Formula	System	Functional	Remark	Result
clean C54-TiSi2(001) slab	surface Ti atom (bonded to 7 Si, and to Ga and C of the adsorbate; level with the adsorbate-free surface's top heavy atom) beside reacted GaMe3 (split into C2H6Ga (on Si and Ti) and CH3 (on Si and Ti)), surface coverage 0.64 nm⁻²	PBEsol ΔSCF on r2SCAN+rVV10 geometries	its lab check passed, but had no case like this; the thin slab distorts; the surface is metastable, as it has a lower form; its calibration, in a metal, may not carry over; other products may be lower	Ti 2p3/2 core-level binding energy (CLBE, Fermi-level reference, aligned to one measured peak) 453.94 eV
clean TiN(100)	surface Ti atom (bonded to 5 N, and to N of the adsorbate; 0.1 Å below the adsorbate-free surface's top heavy atom) beside intact adsorbed NMe3, surface coverage 0.86 nm⁻²	r2SCAN ΔSCF on r2SCAN+rVV10 geometries	its lab check passed, but had no case like this; its calibration, in a metal, may not carry over	Ti 2p3/2 core-level binding energy (CLBE, Fermi-level reference, aligned to one measured peak) 454.91 eV
hydroxylated anatase TiO2(001), with 4.7 terminal OH per nm²	surface Ti atom (bonded to 5 O, and to N of the adsorbate; 1.5 Å below the adsorbate-free surface's top heavy atom) beside intact adsorbed SiMe3(NMe2), coverage 0.78 per nm²	r2SCAN ΔSCF on r2SCAN+rVV10 geometries	its lab check passed, but had no case like this; the real surface's full reconstruction is left out; its calibration, in a metal, may not carry over; at best metastable, as a reacted form is lower; less sure for a transition metal in a compound	Ti 2p3/2 core ionization energy (relative to the vacuum level of the surface with no adsorbate, calibrated using one experimental peak) 463.32 eV
(010)-oriented monoclinic HfO2 between two (001)-oriented TiN electrodes with O added at an areal density of 7.5 nm⁻²	Ti atom (bonded to 6 N at 2.08 to 2.14 Å; 4.4 Å into the electrode from the electrode's outer plane) in a stack	r2SCAN ΔSCF	atoms' shifts narrowly missed their lab check; one small model of the interface	Ti 2p3/2 core-electron binding energy (CEBE) from the Fermi level, with one-line calibration to experiment 455.16 eV; ΔEB(Ti 2p) relative to the mean line inside the electrode 0.01 eV
(010)-oriented monoclinic ZrO2 between two (001)-oriented TiN electrodes with O added at an areal density of 5.5 nm⁻²	mean line of the regular Ti atoms inside the electrode in a stack	LAK ΔSCF on r2SCAN geometries	one small model of the interface	Ti 2p3/2 core-electron binding energy (CEBE) from the Fermi level, with one-line calibration to experiment 454.92 eV
o-Hf0.5Zr0.5O2 layer with TiN(111) contacts on both sides and a surplus of 5.6 O atoms per nm²	Ti atom (bonded to 3 N at 1.98 to 2.09 Å, 2 O at 2.17 to 2.18 Å and 1 Cl at 2.43 Å; bonded to the added Cl; in the electrode's outer plane that the polarization points away from) at Cl on O's site (1.6 Å into the orthorhombic Hf0.5Zr0.5O2 from the electrode's outer plane that the polarization points away from) in a stack	PBEsol ΔSCF on r2SCAN geometries	atoms' shifts narrowly missed their lab check; one small model of the interface; the oxide has a head-to-head domain wall	Ti 2p3/2 core-electron binding energy (CEBE) from the Fermi level, with one-line calibration to experiment 455.17 eV; Ti 2p CLS vs. the average BE in the defect-free electrode interior -0.42 eV; initial-state term of the Ti 2p XPS chemical shift, measured from the mean peak position within the electrode of the model without the defect -0.29 eV; contribution of final-state effects to the titanium 2p XPS shift from the mean peak position inside the electrode of the defect-free system -0.13 eV